According to r2SCAN, tetragonal Na2LiN3H6 in P42/m has a conduction-band Fröhlich electron–phonon coupling constant of 3.89, a polaron binding energy for electrons of 179 meV, an effective mass of the electron polaron of 1.2 m0, a valence-band Fröhlich constant of 15.2 and an average energy of the polar longitudinal-optic modes of 44 meV.
At the r2SCAN+SOC level, free holes in triclinic TiHf7O16 in P1 shows an absolute Seebeck coefficient S(T = 600 K) at doping level N = 1e+18 cm⁻³ of 750 μV/K, an absolute Seebeck coefficient S(T = 600 K) at doping level N = 1e+19 cm⁻³ of 552 μV/K, an absolute Seebeck coefficient S(T = 600 K) at doping level N = 1e+20 cm⁻³ of 356 μV/K and an absolute Seebeck coefficient S(T = 600 K) at doping level N = 1e+21 cm⁻³ of 177 μV/K.
At the r2SCAN level, half-Heusler BiMgLi shows a NLO coefficient d_powder of 65.7 pm/V, a maximum SHG coefficient d for parallel pump and harmonic polarizations of 89.7 pm/V, a refractive index n of 3.123 and a Miller's rule coefficient Δ of 0.098 pm/V.
According to r2SCAN+U+rVV10, CdI2-type vanadium(II) chloride in P-3m1 (temperature: 600 K) has a median phonon group velocity (heat-carrying modes, minimum-κ direction) of 1.4 km/s and a median lifetime of phonons carrying heat along the worst-conducting direction of 9.4 ps.